DFT results

At the r2SCAN meta-GGA level, the (11-20) surface of Mg4Pt2InAl [P-6m2] (6.7 Å film) shows a vacuum work function of 4.1 eV.
According to DFT (PBEsol), a (010)-oriented surface of monoclinic TaHf₅C₆ [C2/m] (4.9-Å-thick slab) has a vacuum work function of 3.6 eV.
At the DFT (PBEsol) level, a (100)-oriented surface of tetragonal BiTeS₂O [P4/nmm] (11.8-Å-thick slab) shows a vacuum work function of 4.7 eV.
According to DFT-LDA, a (110)-oriented film of RuB₂ (roughly 7 Å in thickness, outermost B sites occupied by Al) has a vacuum work function of 3.9 eV.
According to r2SCAN meta-GGA, a (100)-oriented surface of monoclinic Sc₅GeTe₅ [C2/m] (18.1-Å-thick slab) has a vacuum work function of 4.0 eV.
At the HSE12s level, a (111)-oriented film of La₆CSb₂ (thickness t ≈ 12 Å (ordered-cell indices), Gd substitution at the outermost La sites) shows a vacuum work function of 3.4 eV.
According to vdW-DF2, the (001) surface of Pd2Ge3 [Pnma] (12.6 Å film) has a vacuum work function of 4.8 eV.
At the HSE06 hybrid DFT level, a (001)-oriented surface of monoclinic RhV₄ [C2/m] (7.9-Å-thick slab) shows a vacuum work function of 3.9 eV.
At the DFT (PBEsol) level, Se at the Te position (site 3 of 6) in a sheet of SnSb₃Te₆ (sublattice concentration 1/12) shows a vacuum work function of 4.8 eV.
According to HSE03, a (110) film of SnSe (about 8 Å thick, with Te for the outermost Se) (remark: doubtful) has a vacuum work function of 3.9 eV.
At the DFT (PBEsol) level, a (0001)-oriented surface of D019 Co₃Mo [P6₃/mmc] (8.1-Å-thick slab) shows a vacuum work function of 5.2 eV.
According to r2SCAN meta-GGA, a (100)-oriented surface of tetragonal CuPd₇P₂ [I4/mmm] (3.9-Å-thick slab) has a vacuum work function of 4.7 eV.